DFT results

TlAgFe2Cl8 (space group R-3) | hybrid DFT (HSE06) | calculated VBM–CBM gap 2.87 eV
MnZrS4 (space group P2/m) | hybrid DFT (HSE06) | calculated VBM–CBM gap 0.72 eV
RbNa2CrH6 (space group Pnnm) | hybrid DFT (HSE06) | calculated VBM–CBM gap 4.00 eV
NaMgInBr6 (space group P-31c) | hybrid DFT (HSE06) | calculated VBM–CBM gap 3.87 eV
Mg2CoRhAs2 (space group Ibam) | hybrid DFT (HSE06) | calculated VBM–CBM gap 0.00 eV
Cs2K2IrO4 (space group C2/m) | DFT (r2SCAN) | calculated VBM–CBM gap 1.05 eV
HgAuF5 (space group P-1) | hybrid DFT (HSE06) | calculated VBM–CBM gap 3.17 eV
CaIrGaSn (space group Cmc21) | hybrid DFT (HSE06) | calculated VBM–CBM gap 0.00 eV
LaFe3Si2 (space group P63/mmc) | DFT (r2SCAN) | calculated VBM–CBM gap 0.00 eV
Hf2CoIrSb2 (space group Pm) | hybrid DFT (HSE06) | calculated VBM–CBM gap 1.31 eV
Pt4AgB (space group C2/c) | DFT (r2SCAN) | calculated VBM–CBM gap 0.00 eV
Cs3AgHg2F9 (space group P-3m1) | DFT (r2SCAN) | calculated VBM–CBM gap 0.00 eV
Sc3Ru2Ga (space group P4/mmm) | DFT (r2SCAN) | calculated VBM–CBM gap 0.00 eV
Sc4Ni3Si (space group Pmm2) | DFT (r2SCAN) | calculated VBM–CBM gap 0.00 eV
AgMnPaS4 (space group Imma) | hybrid DFT (HSE06) | calculated VBM–CBM gap 1.85 eV
VHTe2 (space group R3m) | hybrid DFT (HSE06) | calculated VBM–CBM gap 1.26 eV
InIBr2 (space group C2/m) | r2SCAN+rVV10 | calculated VBM–CBM gap 2.43 eV
LaBO3 (space group Pnma) | DFT (r2SCAN) | calculated VBM–CBM gap 5.25 eV
C8H24Ge2InP (space group P-1) | hybrid DFT (HSE06) | calculated VBM–CBM gap 4.85 eV
TlAgCa2Cl6 (space group R3) | r2SCAN+rVV10 | calculated VBM–CBM gap 4.12 eV
C12H12N2O2S2Zn (space group Fdd2) | hybrid DFT (HSE06) | calculated VBM–CBM gap 3.08 eV
Ba3CeVS6 (space group R-3c) | hybrid DFT (HSE06) | calculated VBM–CBM gap 1.52 eV
C9H9BrO (space group P21/c) | r2SCAN+rVV10 | calculated VBM–CBM gap 4.18 eV
Ba2Al3O6F (space group P-1) | hybrid DFT (HSE06) | calculated VBM–CBM gap 6.05 eV